DFT results

| crystal | system | functional | remark | result |
|---|---|---|---|---|
| a-SiO2 (4.1 OH/nm²) | band of the Si-O stretch of OH bonded to Si (mixed with the motion of the slab's own bonds; 2 modes per cell) at the reacting site after the step O-H* + O-SiMe2(NMe2)* → (O)2SiMe2* + HNMe2 (earlier: SiMe2(NMe2)2 binds at O-H and loses NMe2 as HNMe2), 1.5 nm² supercell | DFT-PBEsol | not checked against measurements; one small patch, and a learned potential made the glass; the product may have lower forms; rough, from few k-points | sum of the two in-plane components of the infrared intensity per cell 300 km/mol |
| low-density a-InGaZnO4 model with ρ = 5.24 g·cm⁻³ | O atom (bonded to 2 In and 2 Zn; 3.00 Å from the defect) at an O vacancy holding one H (charge -1; as H on metal; the missing O was bonded to 1 In, 1 Ga and 1 Zn; nearest metals In at 1.5 Å, Ga at 1.7 Å, Zn at 1.9 Å, Zn at 3.4 Å and Zn at 3.4 Å) | LAK on r2SCAN geometries | such values missed their lab check; a learned potential made the glass; metals trap two of the electrons, and in HSE06 such forms are almost never as stable as charge +1; the sign means little, as η is near 1 | ¹⁷O quadrupolar coupling constant C_Q 3.67 MHz |
| reaction Ru(Me-amd)2(CO)2* → Ru(Me-amd)(CO)2* + Me-amd* on Ru(0001) | Me-amd: N,N'-dimethylacetamidinate | harmonic transition-state theory on RPBE//rev-vdW-DF2 | DFT didn't follow the whole path | lg(k_fwd/s⁻¹) at 200 °C 12.6; lg(k_fwd/s⁻¹) at 300 °C 12.8; lg(k_fwd/s⁻¹) at 400 °C 12.8; log10 of the reverse rate constant in s⁻¹ at 300 °C, per site at unit coverages 0.9; log10 of the reaction probability per incident gas molecule at 300 °C -9.5 |
| m-HfO2(-111)-supported In_6 cluster (bare support) | unreacted on the surface | r2SCAN+rVV10 | this method missed its lab check; a larger cell may hold a lower, longer shape; the flat form isn't level | energy of the heaped or upright form less the flat-lying form 0.24 eV |